2H-MoSe2 (space group P63/mmc) with S replacing 2.08% of the Se atoms (6.7×10²⁰ cm⁻³), non-SOC calculation, bulk layered phase, ordered array of charge-neutral dopants, undoped lattice constants from r2SCAN+rVV10
functional: HSE06 on r2SCAN+rVV10 geometries
remark: not checked against measurements
Ec(0.25 of K→H) − E_CBM in the undoped host: 0.170 eV
change in the conduction valley energy at 0.25 of the K→H path relative to the band edge due to doping: -0.018 eV
E_VBM − Ev(K) in the undoped host: 0.272 eV
change on doping of the energy by which the K valence valley sits below EV: 0.012 eV

2H-WSe2 (space group P63/mmc) with Si replacing 2.08% of the Se atoms (6.7×10²⁰ cm⁻³), non-SOC calculation, bulk layered phase, ordered array of charge-neutral dopants, undoped lattice constants from r2SCAN+rVV10
functional: LAK on r2SCAN+rVV10 geometries
remark: not checked against measurements
Ec(0.25 of K→H) − E_CBM in the undoped host: 0.262 eV
change in the conduction valley energy at 0.25 of the K→H path relative to the band edge due to doping: -0.024 eV
E_VBM − Ev(K) in the undoped host: 0.222 eV
change on doping of the energy by which the K valence valley sits below EV: -0.131 eV

2H-MoSe2 (space group P63/mmc) with Cl replacing 1% of the Se atoms (3.2×10²⁰ cm⁻³), bulk, neutral dopants in a periodic supercell, pristine r2SCAN+rVV10 lattice constants, 3m site symmetry, SOC neglected
functional: TASK on r2SCAN+rVV10 geometries
remark: not checked against measurements; another form is close in energy, and other methods may prefer it; its carriers are neither clearly free nor bound
Ec(0.25 of K→H) − E_CBM in the undoped host: 0.032 eV
E_VBM − Ev(K) in the undoped host: 0.330 eV
change on doping of the energy by which the K valence valley sits below EV: -0.004 eV

2H-WSe2 (space group P63/mmc) with Hf replacing 4.17% of the W atoms (6.7×10²⁰ cm⁻³), non-SOC calculation, bulk layered phase, ordered array of charge-neutral dopants, undoped lattice constants from r2SCAN+rVV10
functional: r2SCAN on r2SCAN+rVV10 geometries
remark: not checked against measurements
Ec(0.25 of K→H) − E_CBM in the undoped host: 0.255 eV
change in the conduction valley energy at 0.25 of the K→H path relative to the band edge due to doping: 0.012 eV
E_VBM − Ev(K) in the undoped host: 0.225 eV
change on doping of the energy by which the K valence valley sits below EV: -0.058 eV